Pb2TiVO6 (space group I4mm)
functional: r2SCAN+U
lead 6s occupation number per atom: 1.8
occupied Pb 6s band center relative to the valence band maximum: -6.13 eV
lead 6p occupation number per atom: 0.9
occupied Pb 6p band center relative to the valence band maximum: -4.10 eV
titanium 3d occupation number per atom: 2.0
occupied Ti 3d band center relative to the valence band maximum: -4.10 eV

DyZn5Al3 (space group I4/mmm)
functional: r2SCAN meta-GGA
dysprosium 5d occupation number per atom: 3.0
barycentre of the filled part of the Dy 5d band referenced to the Fermi energy: -2.66 eV
zinc 3d occupation number per atom: 9.9
barycentre of the filled part of the Zn 3d band referenced to the Fermi energy: -8.01 eV
aluminum 3p occupation number per atom: 2.7
barycentre of the filled part of the Al 3p band referenced to the Fermi energy: -4.05 eV

tetragonal intermetallic Tb3Ga2 (space group #140)
functional: r2SCAN meta-GGA
terbium 5d occupation number per atom: 2.0
barycentre of the filled part of the Tb 5d band referenced to the Fermi energy: -1.54 eV
gallium 4s occupation number per atom: 1.2
barycentre of the filled part of the Ga 4s band referenced to the Fermi energy: -6.02 eV
gallium 4p occupation number per atom: 2.5
barycentre of the filled part of the Ga 4p band referenced to the Fermi energy: -1.43 eV

monoclinic potassium thallium cerium selenide KTl3Ce2Se6 (space group #12)
functional: r2SCAN+rVV10
potassium 3p occupation number per atom: 6.0
occupied K 3p band center relative to the valence band maximum: -13.24 eV
thallium 6s occupation number per atom: 1.9
occupied Tl 6s band center relative to the valence band maximum: -4.51 eV
thallium 6p occupation number per atom: 1.0
cerium 5d occupation number per atom: 2.1

rhombohedral SrNi(SO4)2 (space group #148)
functional: r2SCAN+U
nickel 3d occupation number per atom: 8.2
occupied Ni 3d band center relative to the valence band maximum: -2.22 eV
sulfur 3p occupation number per atom: 1.2
occupied S 3p band center relative to the valence band maximum: -6.32 eV
oxygen 2p occupation number per atom: 4.9
occupied O 2p band center relative to the valence band maximum: -3.08 eV

BaAg3Ga2 (space group P6/mmm)
functional: r2SCAN meta-GGA
gallium 4p occupation number per atom: 2.5
barycentre of the filled part of the Ga 4p band referenced to the Fermi energy: -2.91 eV

RbCu2MoBr8 (space group P-1)
functional: r2SCAN+U+rVV10
bromine 4p occupation number per atom: 5.4
occupied Br 4p band center relative to the valence band maximum: -2.16 eV

(H3O)UVO6 (space group P21/c)
functional: r2SCAN+rVV10
uranium 6d occupation number per atom: 1.6
occupied U 6d band center relative to the valence band maximum: -3.30 eV
uranium 5f occupation number per atom: 2.6
occupied U 5f band center relative to the valence band maximum: -1.77 eV
vanadium 3d occupation number per atom: 2.9
occupied V 3d band center relative to the valence band maximum: -3.22 eV

tetragonal intermetallic Ca3MgGa2 (space group #123)
functional: r2SCAN meta-GGA
gallium 4s occupation number per atom: 1.6
barycentre of the filled part of the Ga 4s band referenced to the Fermi energy: -5.83 eV
gallium 4p occupation number per atom: 2.9
barycentre of the filled part of the Ga 4p band referenced to the Fermi energy: -1.41 eV

orthorhombic barium zinc germanide Ba2ZnGe3 (space group #69)
functional: r2SCAN meta-GGA
barium 5p occupation number per atom: 6.0
barycentre of the filled part of the Ba 5p band referenced to the Fermi energy: -13.90 eV
zinc 3d occupation number per atom: 10
barycentre of the filled part of the Zn 3d band referenced to the Fermi energy: -7.87 eV
germanium 4s occupation number per atom: 1.5
barycentre of the filled part of the Ge 4s band referenced to the Fermi energy: -8.82 eV

orthorhombic intermetallic Mg5In2Ga2 (space group #64)
functional: r2SCAN meta-GGA
indium 5s occupation number per atom: 1.6
barycentre of the filled part of the In 5s band referenced to the Fermi energy: -5.18 eV
indium 5p occupation number per atom: 2.7
barycentre of the filled part of the In 5p band referenced to the Fermi energy: -2.33 eV
gallium 4s occupation number per atom: 1.5
barycentre of the filled part of the Ga 4s band referenced to the Fermi energy: -6.43 eV

orthorhombic intermetallic TaNiRuPd (space group #47)
functional: r2SCAN meta-GGA
palladium 4d occupation number per atom: 9.1
barycentre of the filled part of the Pd 4d band referenced to the Fermi energy: -4.05 eV

MgHfPdZn (space group F-43m)
functional: r2SCAN meta-GGA
hafnium 5d occupation number per atom: 3.6
barycentre of the filled part of the Hf 5d band referenced to the Fermi energy: -2.09 eV
palladium 4d occupation number per atom: 9.3
barycentre of the filled part of the Pd 4d band referenced to the Fermi energy: -3.60 eV
zinc 3d occupation number per atom: 9.9
barycentre of the filled part of the Zn 3d band referenced to the Fermi energy: -7.45 eV

Ba3Mg7Al2 (space group R-3m)
functional: r2SCAN meta-GGA
barium 5p occupation number per atom: 6.0
barycentre of the filled part of the Ba 5p band referenced to the Fermi energy: -13.95 eV
aluminum 3p occupation number per atom: 3.2
barycentre of the filled part of the Al 3p band referenced to the Fermi energy: -1.89 eV

monoclinic PbP2O6 (space group #14)
functional: r2SCAN meta-GGA
lead 6s occupation number per atom: 1.9
occupied Pb 6s band center relative to the valence band maximum: -4.46 eV
lead 6p occupation number per atom: 0.8
occupied Pb 6p band center relative to the valence band maximum: -3.84 eV
phosphorus 3p occupation number per atom: 1.1
occupied P 3p band center relative to the valence band maximum: -5.96 eV

orthorhombic intermetallic ScMgGa2 (space group #63)
functional: r2SCAN meta-GGA
scandium 3d occupation number per atom: 1.9
barycentre of the filled part of the Sc 3d band referenced to the Fermi energy: -1.56 eV
gallium 4s occupation number per atom: 1.2
barycentre of the filled part of the Ga 4s band referenced to the Fermi energy: -6.50 eV
gallium 4p occupation number per atom: 2.8
barycentre of the filled part of the Ga 4p band referenced to the Fermi energy: -2.60 eV

hexagonal intermetallic Sc3PtAuIn3 (space group #174)
functional: r2SCAN meta-GGA
scandium 3d occupation number per atom: 1.8
barycentre of the filled part of the Sc 3d band referenced to the Fermi energy: -2.25 eV
platinum 5d occupation number per atom: 8.9
barycentre of the filled part of the Pt 5d band referenced to the Fermi energy: -3.92 eV
gold 5d occupation number per atom: 9.6
barycentre of the filled part of the Au 5d band referenced to the Fermi energy: -5.32 eV

tetragonal Co6Ge2C (space group #123)
functional: r2SCAN meta-GGA
carbon 2p occupation number per atom: 3.4
barycentre of the filled part of the C 2p band referenced to the Fermi energy: -6.29 eV

hexagonal dysprosium nickel gallium sulfide Dy3NiGaS7 (space group #173)
functional: r2SCAN meta-GGA
sulfur 3p occupation number per atom: 4.7
occupied S 3p band center relative to the valence band maximum: -2.49 eV

triclinic C16H20CuN14 (space group #2)
functional: r2SCAN+rVV10
copper 3d occupation number per atom: 9.3
occupied Cu 3d band center relative to the valence band maximum: -2.25 eV
carbon 2p occupation number per atom: 2.5
occupied C 2p band center relative to the valence band maximum: -5.75 eV
nitrogen 2p occupation number per atom: 3.8
occupied N 2p band center relative to the valence band maximum: -4.48 eV

orthorhombic GdY2Mg3ZnGa2 (space group #38)
functional: r2SCAN meta-GGA
zinc 3d occupation number per atom: 10
barycentre of the filled part of the Zn 3d band referenced to the Fermi energy: -7.27 eV
gallium 4s occupation number per atom: 1.3
barycentre of the filled part of the Ga 4s band referenced to the Fermi energy: -6.10 eV
gallium 4p occupation number per atom: 3.0
barycentre of the filled part of the Ga 4p band referenced to the Fermi energy: -1.51 eV

CaGaSn2 (space group P4/mmm)
functional: r2SCAN meta-GGA
tin 5p occupation number per atom: 2.7
barycentre of the filled part of the Sn 5p band referenced to the Fermi energy: -2.81 eV

monoclinic C6H18I2N2 (space group #14)
functional: r2SCAN+rVV10
iodine 5p occupation number per atom: 5.7
occupied I 5p band center relative to the valence band maximum: -0.40 eV

orthorhombic Sc2Pt4GeSi (space group #38)
functional: r2SCAN meta-GGA
germanium 4p occupation number per atom: 3.0
barycentre of the filled part of the Ge 4p band referenced to the Fermi energy: -4.65 eV
silicon 3p occupation number per atom: 2.9
barycentre of the filled part of the Si 3p band referenced to the Fermi energy: -4.85 eV